Calculations on rhombohedral RhLa3O6 [R-3] with r²SCAN + SOC yield a bandgap (r2SCAN, SOC included) of 1.67 eV.